Within PBE+D3(BJ), Bi at the Mo position (BiMo) (site 2 of 3) in ordered W<sub>0.25</sub>Mo<sub>0.75</sub>S<sub>2</sub> in Pmm2 (sublattice concentration 1/6) is found to have an a of 3.254 angstrom, a lattice parameter b of 11.90 angstrom, a lattice constant c of 5.637 angstrom, a ⟨d⟩ from the doped site to its 6 NNs of 2.618 angstrom and a per-atom volume change ΔV/V<sub>0</sub> of 5.150 %.
Within PET-OMat-S (machine-learned potential), InGa<sub>2</sub>N<sub>3</sub> in Cmc2<sub>1</sub> is found to have a formation energy of -0.29 eV atom⁻¹.
S substituting for Te (site 2 of 3) in BiTe in P-3m1 (1 in 18) was studied in PBE+D3(BJ), where its a equals 4.405 angstrom, its lattice constant c equals 23.71 angstrom, its ⟨d⟩ from the doped site to its 3 NNs equals 2.801 angstrom and its per-atom volume change ΔV/V<sub>0</sub> equals -1.050 %.
A (0 0 1)-oriented surface of LiF (lithium fluoride) (film 5.9 angstroms in thickness) was studied in LDA, where its surface energy per unit area equals 0.49 J/m2. Experimentally, LiF (Fm-3m) has a surface energy of 0.34 J/m² (single crystal).
B at the C position (BC) (next to 6 Ta) in TiTa<sub>3</sub>Al<sub>2</sub>C<sub>2</sub> in P3m1 (sublattice concentration 1/8) was studied in MACE-MPA-0 (machine-learned potential), where its substitution energy E<sub>sub</sub> equals 0.43 eV.
Within LDA, a (1 1 0)-oriented surface of CoAgAl<sub>2</sub> in P4/mmm (film 4.0 angstroms in thickness) (remark: doubtful) is found to have a WF of 4.59 eV.
Within HSE06@PBE, CdZn<sub>2</sub>S<sub>3</sub> in I-4m2 is found to have a calculated band-gap energy of 2.56 eV.
Within HSE06@PBE, CsICl<sub>2</sub> (cesium dichloroiodate) in R-3m is found to have a calculated band-gap energy of 3.21 eV.
Bi at the Te position (BiTe) (2-fold site) in Sb<sub>2</sub>STe<sub>2</sub> in C2/m (Bi doping level: 8.33%) was studied in r2SCAN+D3(BJ), where its density of states N(E) averaged over approximately E<sub>F</sub> ± 0.4 eV equals 0.111 states/eV per atom.
A thin (100)-oriented layer of ordered Hf<sub>0.5</sub>Ti<sub>0.5</sub>O<sub>2</sub> (~8 Å thick, outermost O replaced by Se) was studied in HSE06, where its calculated E<sub>g</sub> (direct) equals 3.949 eV.
Sb<sub>2</sub>Sn<sub>2</sub>O<sub>7</sub> in Fd-3m was studied in PBE, where its formation energy equals -1.29 eV atom⁻¹.
Within PBEsol, ordered Zn<sub>0.75</sub>Hg<sub>0.25</sub>S<sub>0.5</sub>Te<sub>0.5</sub> in P3m1 is found to have a ρ of 5.955 g/cm³, a ⟨d<sub>NN</sub>⟩ of 2.427 angstrom, an a of 4.126 angstrom, a lattice constant c of 13.54 angstrom, an average distance from Zn to its 4 nearest neighbors of 2.508 angstrom and an average distance from Hg to its 4 nearest neighbors of 2.611 angstrom.
Within r2SCAN+rVV10, GeSb2Se4 in R3m (remark: doubtful) is found to have an electron band mass of 0.18 mₑ.
Within r2SCAN, a neutral Pt monovacancy (VPt) in PtPdSi in I-4m2 (supercell size: 24 atoms) is found to have a density of states N(E) averaged over approximately E<sub>F</sub> ± 0.4 eV of 0.390 states/eV per atom.
Within PBE, alpha-diplatinum silicide is found to have a density of states N(E) averaged over approximately E<sub>F</sub> ± 0.2 eV of 0.253 states/eV per atom and a Fermi-surface average of v<sub>F</sub> of 10.44 10⁵ m/s.
Within r2SCAN, the (11-20) surface of wurtzite InP in P63mc (8.4 Å film) is found to have a ⟨d<sub>NN</sub>⟩ of 2.517 angstrom, a separation of the film's two opposite outermost atomic planes of 6.660 angstrom and a shortest interatomic contact of 2.493 angstrom.
Within r2SCAN+rVV10, a sheet of PdNb2S6 in C2/m (1 layer) is found to have a calculated band-gap energy of 0.00 eV.
Within PBEsol, ordered BaTe<sub>0.25</sub>Se<sub>0.75</sub> in Pm-3m is found to have a longitudinal sound velocity v<sub>l</sub> (polycrystalline) of 3.601 km/s, a S-wave velocity of the polycrystalline material of 2.054 km/s and a θ<sub>D</sub> from the mean sound velocity of 203.6 K.
A neutral O monovacancy (VO) (site 5 of 9) in La<sub>5</sub>YO<sub>9</sub> in Cm (vs. pure elements, 30 atoms/cell) was studied in revPBE (remark: doubtful: it includes the strain energy of another functional's geometry), where its E<sub>f</sub> equals 6.34 eV.
A neutral Cu vacancy (VCu) in hcp copper in P6<sub>3</sub>/mmc (vs. pure elements, 36 atoms/cell) was studied in GFN1-xTB (tight binding), where its E<sub>f</sub> equals 0.19 eV. Measurements on Cu (Fm-3m) find a vacancy formation energy of 1.18 eV (single crystal, effective enthalpy, mono- and divacancies not separated, preliminary, differential thermal expansion).
The (11-20) surface of Sc3InN4 in R-3m (4.9 Å film) was studied in PBE, where its surface energy per unit area equals 2.50 J/m2.
A sheet of Mo2S3Se was studied in LDA (remark: doubtful), where its CBM depth below vacuum equals 4.02 eV.
A 2D sheet of ordered Ta<sub>0.5</sub>Nb<sub>0.5</sub>S<sub>2</sub> was studied in PBEsol, where its density of states N(E) averaged over approximately E<sub>F</sub> ± 0.4 eV equals 0.635 states/eV per atom and its maximum zone-centre phonon frequency ω<sub>max</sub> of the modelled cell equals 386.7 cm-1.
The (11-20) surface of SnSi2 in P3m1 (6.2 Å film, hydrogen-capped) was studied in HSE06@PBE, where its calculated E<sub>g</sub> (direct) equals 2.062 eV.